Crystal & Space group & System & Method & Remark & Result \\
\hline
Rb₂HOBr & P2₁/m, no. 11 & -0.5% strain applied along the [001] axis & PBEsol & - & E_strained − E_unstrained 0.046 meV atom⁻¹; uniaxial stress (+ tensile, − compressive) -0.115 GPa \\
HfSnO₄ & C2/c, no. 15 & +1.5% biaxial (100) strain at constant perpendicular cell length & MACE-MPA-0 (machine-learned potential) & - & E_strained − E_unstrained 6.315 meV atom⁻¹; mean in-plane normal stress in the tension-positive convention 5.532 GPa \\
GaNbO4 & F-43m & +0.75% uniaxial strain along [110] & PBEsol & - & E_strained − E_unstrained 0.223 meV atom⁻¹; uniaxial stress (+ tensile, − compressive) 0.383 GPa \\
Al3PAs2 & I-4m2 & +2% biaxial strain in the (001) plane, other dimensions held & PET-MAD-S 1.6 (machine-learned potential) & - & E_strained − E_unstrained 8.537 meV atom⁻¹; mean in-plane normal stress in the tension-positive convention 2.978 GPa \\
ilmenite CdSnO3 & R-3 & -0.75% uniaxial strain along [11-20] & r2SCAN & - & E_strained − E_unstrained 0.404 meV atom⁻¹; uniaxial stress (+ tensile, − compressive) -1.317 GPa \\
tetragonal zircon BiVO₄ & I4₁/amd, no. 141 & +3% strain applied along the [001] axis & revTPSS & - & E_strained − E_unstrained 7.986 meV atom⁻¹; uniaxial stress (+ tensile, − compressive) 5.841 GPa \\
ScAlN2 & P-4m2 & -1% biaxial strain in the (001) plane & PET-OMat-S+D3(BJ) (machine-learned potential) & - & E_strained − E_unstrained 1.564 meV atom⁻¹; mean in-plane normal stress in the tension-positive convention -2.070 GPa \\
Hf₂SnSe₆ & P3̄m1, no. 164 & biaxially strained by +1% in the (0001) plane & PET-MAD-S 1.6+D3(BJ) (machine-learned potential) & - & E_strained − E_unstrained 2.096 meV atom⁻¹; mean in-plane normal stress in the tension-positive convention 1.281 GPa \\
B2S3 & Cmc21 & -0.5% uniaxial strain along [100] & SevenNet-0 (machine-learned potential) & - & E_strained − E_unstrained 0.135 meV atom⁻¹; uniaxial stress (+ tensile, − compressive) -0.532 GPa \\
Ta6NiPt3 & Amm2 & +1.5% biaxial strain in the (100) plane & EAM (force field) & - & E_strained − E_unstrained 5.862 meV atom⁻¹; mean in-plane normal stress in the tension-positive convention 3.654 GPa \\
Ga2AlBP4 & P3m1 & +3% biaxial strain in the (10-10) plane, other dimensions held & PBEsol & - & E_strained − E_unstrained 23.21 meV atom⁻¹; mean in-plane normal stress in the tension-positive convention 6.429 GPa \\
FeB-type TiSi & - & +1% biaxial (001) strain at constant perpendicular cell length & SevenNet-l3i5 (machine-learned potential) & - & E_strained − E_unstrained 3.211 meV atom⁻¹; mean in-plane normal stress in the tension-positive convention 3.362 GPa \\
GaS & Pnnm, no. 58 & +2% strain applied along the [100] axis & r2SCAN & - & E_strained − E_unstrained 0.438 meV atom⁻¹; uniaxial stress (+ tensile, − compressive) 0.324 GPa \\
CaTe & P6₃/mmc, no. 194 & +1.5% strain applied along the [11̄00] axis & PBEsol & - & E_strained − E_unstrained 1.095 meV atom⁻¹; uniaxial stress (+ tensile, − compressive) 0.772 GPa \\
BaMg₂SeS₂ & Immm, no. 71 & +3% strain applied along the [001] axis & optB88-vdW & - & E_strained − E_unstrained 6.193 meV atom⁻¹; uniaxial stress (+ tensile, − compressive) 2.246 GPa \\
Hf₃Si₂ & P4/mbm, no. 127 & biaxially strained by +0.5% in the (001) plane & PET-OMat-S (machine-learned potential) & - & E_strained − E_unstrained 0.801 meV atom⁻¹; mean in-plane normal stress in the tension-positive convention 1.402 GPa \\
Hg₂SeTe & R3m, no. 160 & +4.5% biaxial (112̄0) strain at constant perpendicular cell length & HSE06 & - & E_strained − E_unstrained 37.59 meV atom⁻¹; mean in-plane normal stress in the tension-positive convention 3.692 GPa \\
B2 MnPd & - & biaxially strained by +1% in the (110) plane & PET-OMat-S (machine-learned potential) & not the ground state & E_strained − E_unstrained 1.886 meV atom⁻¹; mean in-plane normal stress in the tension-positive convention 1.952 GPa \\
Y2ScInN4 & Cmmm & +1.2% biaxial strain in the (001) plane & PET-OMat-S (machine-learned potential) & - & E_strained − E_unstrained 4.099 meV atom⁻¹; mean in-plane normal stress in the tension-positive convention 3.979 GPa \\
SrBeSbH & P3m1, no. 156 & +3% strain applied along the [0001] axis & r2SCAN & - & E_strained − E_unstrained 3.994 meV atom⁻¹; uniaxial stress (+ tensile, − compressive) 2.227 GPa \\
Zn₃CdSSe₂Te & P1, no. 1 & +0.8% strain applied along the [001] axis & Stillinger-Weber (force field) & - & E_strained − E_unstrained 0.431 meV atom⁻¹; uniaxial stress (+ tensile, − compressive) 0.700 GPa \\
NaCl-type MgTe & - & biaxially strained by +0.5% in the (001) plane & PET-OMat-S (machine-learned potential) & - & E_strained − E_unstrained 0.412 meV atom⁻¹; mean in-plane normal stress in the tension-positive convention 0.492 GPa \\
BaScSiF & P4/nmm, no. 129 & +1.5% biaxial (100) strain at constant perpendicular cell length & PBEsol & - & E_strained − E_unstrained 3.397 meV atom⁻¹; mean in-plane normal stress in the tension-positive convention 1.449 GPa \\
Co₂Ni₃Ag & P4/mmm, no. 123 & biaxially strained by -0.75% in the (001) plane & EAM (force field) & - & E_strained − E_unstrained 0.535 meV atom⁻¹; mean in-plane normal stress in the tension-positive convention -0.929 GPa \\
InMnGaF₆ & P312, no. 149 & biaxially strained by +1.5% in the (0001) plane & PET-OMat-S (machine-learned potential) & - & E_strained − E_unstrained 2.099 meV atom⁻¹; mean in-plane normal stress in the tension-positive convention 1.310 GPa \\
B1 ZnO & - & +0.5% strain applied along the [001] axis & LDA & - & E_strained − E_unstrained 0.113 meV atom⁻¹; uniaxial stress (+ tensile, − compressive) 0.771 GPa \\
Ga₂AlP₂As & Imm2, no. 44 & +3% biaxial (010) strain at constant perpendicular cell length & GFN1-xTB (tight binding) & - & E_strained − E_unstrained 18.47 meV atom⁻¹; mean in-plane normal stress in the tension-positive convention 4.120 GPa \\
InGaPAs & Pmm2 & -3.6% uniaxial strain along [001] & r2SCAN & - & E_strained − E_unstrained 7.060 meV atom⁻¹; uniaxial stress (+ tensile, − compressive) -2.447 GPa \\
MgMoN₂ & P6₃/mmc, no. 194 & biaxially strained by +1.6% in the (112̄0) plane & PET-OMat-S (machine-learned potential) & - & E_strained − E_unstrained 7.704 meV atom⁻¹; mean in-plane normal stress in the tension-positive convention 7.772 GPa \\
GeSi₃ & P4̄m2, no. 115 & +1.6% strain applied along the [100] axis & PBEsol & - & E_strained − E_unstrained 2.436 meV atom⁻¹; uniaxial stress (+ tensile, − compressive) 2.351 GPa \\
Ga₂Al₂BAs₅ & R3m, no. 160 & biaxially strained by +1.5% in the (101̄0) plane & PBEsol & - & E_strained − E_unstrained 4.594 meV atom⁻¹; mean in-plane normal stress in the tension-positive convention 2.300 GPa \\
zinc-blende BeSe & F-43m & +3.38% shear strain between [001] and [110] & PET-OMAD-S (machine-learned potential) & - & E_strained − E_unstrained 3.865 meV atom⁻¹; tangential stress 2.168 GPa \\